- Sc2Tc3Ni in R-3m, spin-orbit: if heavy: r2SCAN ω_log (r2SCAN, with any SOC correction) 18.5 meV, defect-free London length λ_L calculated with r2SCAN, including the spin-orbit correction if any 46 nm, intrinsic coherence length ξ_0 (r²SCAN, SOC-corrected where applicable) 199 nm, relative spread of the superconducting gap over the Fermi surface (r2SCAN, with any SOC correction) 77 %, λ × mean-squared phonon energy from r2SCAN (SOC correction included, if any) 232 meV², defect-free depairing current density j_dp 24 MA/cm²
- MoSiV2 in P42/mmc, spin-orbit: if heavy: r2SCAN ω_log (r2SCAN, with any SOC correction) 27.6 meV, defect-free London length λ_L calculated with r2SCAN, including the spin-orbit correction if any 99 nm, intrinsic coherence length ξ_0 (r²SCAN, SOC-corrected where applicable) 369 nm, λ × mean-squared phonon energy from r2SCAN (SOC correction included, if any) 358 meV²
- TiTc2Si in Fm-3m, spin-orbit: if heavy: r2SCAN ω_log (r2SCAN, with any SOC correction) 19.8 meV, defect-free London length λ_L calculated with r2SCAN, including the spin-orbit correction if any 46 nm, intrinsic coherence length ξ_0 (r²SCAN, SOC-corrected where applicable) 61 nm, relative spread of the superconducting gap over the Fermi surface (r2SCAN, with any SOC correction) 31 %, λ × mean-squared phonon energy from r2SCAN (SOC correction included, if any) 347 meV²
- C3Nb2Zr in Immm, spin-orbit: if heavy: r2SCAN ω_log (r2SCAN, with any SOC correction) 28.1 meV, defect-free London length λ_L calculated with r2SCAN, including the spin-orbit correction if any 43 nm, intrinsic coherence length ξ_0 (r²SCAN, SOC-corrected where applicable) 62 nm, relative spread of the superconducting gap over the Fermi surface (r2SCAN, with any SOC correction) 31 %, λ × mean-squared phonon energy from r2SCAN (SOC correction included, if any) 1253 meV²
- NbP4Si2 in R3m, spin-orbit: if heavy: r2SCAN ω_log (r2SCAN, with any SOC correction) 11.4 meV, defect-free London length λ_L calculated with r2SCAN, including the spin-orbit correction if any 154 nm, intrinsic coherence length ξ_0 (r²SCAN, SOC-corrected where applicable) 13 nm, relative spread of the superconducting gap over the Fermi surface (r2SCAN, with any SOC correction) 83 %, λ × mean-squared phonon energy from r2SCAN (SOC correction included, if any) 433 meV²
- Zr2CO in R-3m, spin-orbit: if heavy: r2SCAN ω_log (r2SCAN, with any SOC correction) 29.8 meV, defect-free London length λ_L calculated with r2SCAN, including the spin-orbit correction if any 41 nm, intrinsic coherence length ξ_0 (r²SCAN, SOC-corrected where applicable) 455 nm, relative spread of the superconducting gap over the Fermi surface (r2SCAN, with any SOC correction) 54 %, λ × mean-squared phonon energy from r2SCAN (SOC correction included, if any) 672 meV²
- RhGa3 in Cmcm, spin-orbit: if heavy: r2SCAN ω_log (r2SCAN, with any SOC correction) 11.6 meV, defect-free London length λ_L calculated with r2SCAN, including the spin-orbit correction if any 56 nm, intrinsic coherence length ξ_0 (r²SCAN, SOC-corrected where applicable) 338 nm, relative spread of the superconducting gap over the Fermi surface (r2SCAN, with any SOC correction) 41 %, λ × mean-squared phonon energy from r2SCAN (SOC correction included, if any) 132 meV²
- H2SSc2 in P-3m1, spin-orbit: if heavy: r2SCAN ω_log (r2SCAN, with any SOC correction) 33.1 meV, λ × mean-squared phonon energy from r2SCAN (SOC correction included, if any) 484 meV²
- Cu7H6Ru in Fm-3m, spin-orbit: if heavy: r2SCAN ω_log (r2SCAN, with any SOC correction) 29.4 meV, defect-free London length λ_L calculated with r2SCAN, including the spin-orbit correction if any 62 nm, intrinsic coherence length ξ_0 (r²SCAN, SOC-corrected where applicable) 65 nm, relative spread of the superconducting gap over the Fermi surface (r2SCAN, with any SOC correction) 90 %, λ × mean-squared phonon energy from r2SCAN (SOC correction included, if any) 2303 meV²
- NiGe2 in Fm-3m, spin-orbit: if heavy: r2SCAN ω_log (r2SCAN, with any SOC correction) 14.4 meV, defect-free London length λ_L calculated with r2SCAN, including the spin-orbit correction if any 36 nm, intrinsic coherence length ξ_0 (r²SCAN, SOC-corrected where applicable) 3554 nm, λ × mean-squared phonon energy from r2SCAN (SOC correction included, if any) 124 meV²
- BeNb4TiZn2 in I4/mcm, spin-orbit: if heavy: r2SCAN ω_log (r2SCAN, with any SOC correction) 16.3 meV, defect-free London length λ_L calculated with r2SCAN, including the spin-orbit correction if any 88 nm, intrinsic coherence length ξ_0 (r²SCAN, SOC-corrected where applicable) 47 nm, relative spread of the superconducting gap over the Fermi surface (r2SCAN, with any SOC correction) 43 %, λ × mean-squared phonon energy from r2SCAN (SOC correction included, if any) 282 meV²